{"formula": "Ag1 Pd4 Sn1", "case": "(100)-oriented film, about 8 Å thick (on the ordered crystal's own axes), with Cu for the outermost Pd", "xc": "DFT-PBEsol", "remark": "doubtful", "DOS within ~0.2 eV of E_F [states/eV per atom]": 0.412}
{"formula": "N3 Ti2 Zr1", "sg": "#164", "case": "neutral vacancy on the nitrogen sublattice (site 2 of 4), 48-atom cell, from the pure elements", "xc": "SOGGA11", "remark": "doubtful: it includes the strain energy of another functional's geometry", "E_form [eV]": 2.48}
{"formula": "P1 Se2 Y3", "sg": "#164", "case": "(10-10) slab, 13.8 Å film", "xc": "DFT-PBEsol", "DOS within ~0.2 eV of E_F [states/eV per atom]": 0.449}
{"formula": "Hf1 P1 V2", "sg": "#63", "xc": "r2SCAN+SOC", "DOS within ~0.4 eV of E_F [states/eV per atom]": 0.508}